gallium(III) phosphide, (10-10)-oriented film, about 10 Å thick, with arsenic in place of the outermost phosphorus | PBEsol | conduction band minimum below the vacuum level 3.9 eV
CdHgS2(100) (#31), 12.7 Å slab | PBE+D3(BJ) | conduction band minimum below the vacuum level 4.6 eV
CdZnTe2(11-20) (#156), 4.4 Å slab | PBE0@PBE | conduction band minimum below the vacuum level 2.6 eV
Ga2SeS (#160), two-dimensional (2D) nanosheet, 2-layer slab | r2SCAN+D3(BJ) (remark: doubtful) | conduction band minimum below the vacuum level 3.7 eV
CdZn4Se5(100) (#119), 6.1 Å slab | PBE | conduction band minimum below the vacuum level 3.6 eV
monoclinic zirconium oxide(010) (#14), 5.2 Å slab | vdW-DF-cx | conduction band minimum below the vacuum level 1.3 eV; vs experimental value: ZrO2 (phase not stated): electron affinity 2.4 eV
Al2NP(11-20) (#160), 5.2 Å slab | HSE06 | conduction band minimum below the vacuum level 4.1 eV
Cd2ZnS2Se(010) (#44), 4.1 Å slab | PBE | conduction band minimum below the vacuum level 3.7 eV